Within r²SCAN, Hf₂ZrC₂ in R-3m is found to have a mean imaginary dielectric constant ε₂ due to interband transitions at wavelengths of 800 to 2500 nm of 22.

Sr₂Pd₆GaSi in C2/m was studied in r²SCAN, where its mean imaginary dielectric constant ε₂ due to interband transitions at wavelengths of 800 to 2500 nm equals 25.

La₂Pt₆GaB in I4mm was studied in r²SCAN, where its mean imaginary dielectric constant ε₂ due to interband transitions at wavelengths of 800 to 2500 nm equals 35.

Within r²SCAN, GdTcRhSi₂ in I-4m2 is found to have a mean imaginary dielectric constant ε₂ due to interband transitions at wavelengths of 800 to 2500 nm of 21.